| crystal | symmetry | method | mixing enthalpy with respect to Fm-3m Cs2PtCl6 and Fm-3m Rb2PtCl6 [meV per atom] |
|---|---|---|---|
| CsRbPtCl6 | F-43m | r²SCAN+SOC | 3.294 |